Q: What does r²SCAN give for Li7NbO6 (space group R3)?
A: The C11 is 170 GPa, the C12 is 63.0 GPa, the C13 is 65.7 GPa, the C33 is 190 GPa, the C44 is 79.8 GPa and the C14 is 9.5 GPa.

Q: What does r2SCAN + spin-orbit coupling give for CB electrons in monoclinic InNbO4?
A: The S (900 K, doping 1e+18 cm⁻³) is -805 μV/K, the S (900 K, doping 1e+19 cm⁻³) is -607 μV/K, the S (900 K, doping 1e+20 cm⁻³) is -409 μV/K and the S (900 K, doping 1e+21 cm⁻³) is -215 μV/K.

Task: estimate the HSE06 + spin-orbit coupling result for p-type carriers in YAgSe2 (space group P212121).
Answer: S (900 K, doping 1e+18 cm⁻³) 578 μV/K, S (900 K, doping 1e+19 cm⁻³) 381 μV/K, S (900 K, doping 1e+20 cm⁻³) 200 μV/K and S (900 K, doping 1e+21 cm⁻³) 92 μV/K

Q: What does HSE06 + spin-orbit coupling give for electrons in ScTiSbO6 (space group P-31c)?
A: The peak τ-scaled power factor σS²/τ at 300 K is 19 ×10¹⁰ W/(m K² s), the peak τ-scaled power factor σS²/τ at 600 K is 38 ×10¹⁰ W/(m K² s) and the peak τ-scaled power factor σS²/τ at 900 K is 40 ×10¹⁰ W/(m K² s).